DFT results

We ran a learned potential, Reuss's bound at 300 K, on a structure that the potential relaxed and DFT didn't on Li$_{13}$Cr$_3$Mn$_2$Si$_{10}$HF$_{10}$ (P4mm, tetragonal) and found that its MLIP-predicted bulk modulus (Reuss average) at 300 K is 84.5 GPa.
When the (100) face of niobium oxide dichloride (C2, monoclinic) is calculated with r²SCAN+rVV10, the surface energy γ is 0.12 J/m².
When Cs$_2$AuH$_2$I (P4/mmm, tetragonal) is calculated with HSE06 hybrid DFT, the theoretical E$_g$^dir is 3.13 eV and the theoretical band gap in the presence of spin-orbit coupling is 2.89 eV.
We ran derived from AMSET without the carriers' screening of phonons (r²SCAN's bands fitted to HSE06's, with spin-orbit coupling), and from the phonons' Boltzmann equation (r²SCAN) on Au$_3$InO$_6$ (C2/m, monoclinic) and found that its dimensionless figure of merit at 900 K, optimised over electron concentration, with the phonon thermal conductivity scaled from 300 K is 0.57.
We ran at 0 K, r²SCAN on half-Heusler NaMgP and found that its largest component of the clamped Pockels tensor is 2.65 pm/V, its clamped n³r along the optimal direction is 41.1 pm/V and its maximum ratio of clamped n³r to the dielectric constant in the field direction is 3.91 pm/V.
When RbRu(CN)3 (Fm-3m) is calculated with r²SCAN+rVV10, the Raman scattering efficiency of the strongest peak in the 1800–2800 cm⁻¹ range is 4517.2 10⁻⁹ per cm and steradian.
We ran GGA-PBEsol on PdHgAs (I4/mmm, tetragonal) and found that its volume is 19.0 A^3/atom.
We ran r2SCAN meta-GGA on Hf$_3$AlB$_8$ (P6/mmm, hexagonal) and found that its volume is 9.6 A^3/atom.
We ran GGA-PBEsol on U2Cr2C3 (C2/m) and found that its volume is 11.7 A^3/atom.
We ran r2SCAN meta-GGA on titanium dioxide (C2/m, monoclinic) and found that its volumetric mass density is 3.39 g/cc, its decomposition energy ΔE$_d$ (compound minus competing phases) is 56 meV per atom and its energy of cohesion is 6.73 eV/atom. As measured, TiO2 (phase not stated) has a cohesive energy of 458 kcal/mol (experimental atomization energy). As measured, TiO2 (rutile, P42/mnm) has a density of 4260 kg/m³ (298 K).
We ran HSE06 hybrid DFT on ZnThN2 (P4/mmm) and found that its ΔH$_f$ is -0.77 eV/atom.
When KTl3Cu4O4 (C2) (temperature: 300, bands: hse06, carriers: holes, doping: 19) is calculated with r²SCAN's bands fitted to HSE06's (with spin-orbit coupling), the electronic band gap used (HSE06 hybrid functional, spin-orbit effects included) is 1.48 eV.
When Rb$_4$Cu$_2$HgO$_4$ (Pmna, orthorhombic) is calculated with r²SCAN+U, the thermal-conductivity-weighted median phonon mean free path Λ$_{50}$ at 300 K (Boltzmann transport, r2SCAN with Hubbard U) is 5.9 nm and the r2SCAN+U BTE 4ph share of heat-carrying phonon scattering at T = 300 K is 19.0 %.
When the (11-20) surface of PtGa (P63/mmc) is calculated with r2SCAN meta-GGA, the E$_{vac}$ − E$_F$ is 4.57 eV.
When ScZrN$_2$ (P$\bar{3}$m1, trigonal) is calculated with r2SCAN meta-GGA, the shear modulus is 166 GPa and the E is 404 GPa.
When the (100) face of silicon carbide (Pbam, orthorhombic) is calculated with r2SCAN meta-GGA, the surface energy γ is 2.21 J/m². Measurements on SiC (hexagonal, P63mc) find a mean surface energy of 3 J/m².